{"formula": "BaPt₃Ge", "sg": "P4mm, tetragonal", "xc": "r2SCAN meta-GGA", "ΔEf [eV per atom]": -0.77}